Computed values

harmonic transition-state theory on rev-vdW-DF2 gives the reaction Rh(CH2CHCH2)3* → Rh(CH2CHCH2)2(CH2CHCH)* + H* on Rh(111) (remark: this method missed its lab check on barriers; the barrier may be far too high, as the path may not begin at the reactant's lowest pose; it probably has a faster way to split) a log10 of the forward rate constant in s⁻¹ at 200 °C of 2.1, a log10 of the forward rate constant in s⁻¹ at 300 °C of 4.1 and a log10 of the forward rate constant in s⁻¹ at 400 °C of 5.5.

harmonic transition-state theory on RPBE//rev-vdW-DF2 gives the reaction Mo(acac)3* → Mo(acac)2* + acac* on Mo(110) precovered with 1.1 acac per nm² (1.75 nm² cell, acac: acetylacetonate) (remark: the layer rearranges into a higher form than its reference, and a lower one may exist; the barrier may be far too high, as the path may not begin at the reactant's lowest pose; close to its periodic image, so may depend on the cell's size; the search may have missed a lower arrangement of the layer; no saddle, and the path may rise further; may be too fast, as any rise to the separated fragments isn't counted) a log10 of the forward rate constant in s⁻¹ at 200 °C of 7.3, a log10 of the forward rate constant in s⁻¹ at 300 °C of 8.4 and a log10 of the forward rate constant in s⁻¹ at 400 °C of 9.1.

harmonic transition-state theory on RPBE//rev-vdW-DF2 gives the elementary step cyclo[C(CH₂O)CHCHCHCH]* → cyclo[C(CH₂)CHCHCHCH]* + O* on the Ir(100) surface (remark: the barrier may be too low, as DFT didn't follow the whole path) a log10 of the forward rate constant in s⁻¹ at 200 °C of 5.5, a log10 of the forward rate constant in s⁻¹ at 300 °C of 6.9, a log10 of the forward rate constant in s⁻¹ at 400 °C of 7.9 and a log10 of the reverse rate constant in s⁻¹ at 300 °C, per site at unit coverages of 3.4.

harmonic transition-state theory on optB88-vdW//rev-vdW-DF2 gives the elementary step HCOOH* → HCO* + OH* on the Ru(0001) surface precovered by cyclohexa-1,3-diene (1.9 per nm²) (1.59 nm² cell, chd: 1,3-cyclohexadiene) (remark: the same calculation in rev-vdW-DF2 missed its lab check on clean surfaces' barriers) a log10 of the forward rate constant in s⁻¹ at 200 °C of 9.7, a log10 of the forward rate constant in s⁻¹ at 300 °C of 10.2 and a log10 of the forward rate constant in s⁻¹ at 400 °C of 10.5.

harmonic transition-state theory on rev-vdW-DF2 predicts that the reaction Sc(CH3C(O)CHC(CH2)O)* → Sc* + CH3C(O)CHC(CH2)O* on Sc/Si-terminated ScSi(010) (axes c < a < b) (remark: this method missed its lab check on barriers; the saddle has no imaginary mode on a rigid slab) has a log10 of the forward rate constant in s⁻¹ at 200 °C of -7.1, a log10 of the forward rate constant in s⁻¹ at 300 °C of -3.5, a log10 of the forward rate constant in s⁻¹ at 400 °C of -0.9 and a log10 of the reverse rate constant in s⁻¹ at 300 °C, per site at unit coverages of 9.2.

harmonic transition-state theory on r2SCAN+rVV10//rev-vdW-DF2 predicts that the reaction Mo(N(CH3)2)2* → Mo(N(CH3)2)* + N(CH3)2* on Mo/Si-terminated tetragonal MoSi2(110) (remark: the same calculation in rev-vdW-DF2 missed its lab check on barriers) has a log10 of the forward rate constant in s⁻¹ at 200 °C of -5.0, a log10 of the forward rate constant in s⁻¹ at 300 °C of -1.9, a log10 of the forward rate constant in s⁻¹ at 400 °C of 0.2 and a log10 of the reverse rate constant in s⁻¹ at 300 °C, per site at unit coverages of 5.1.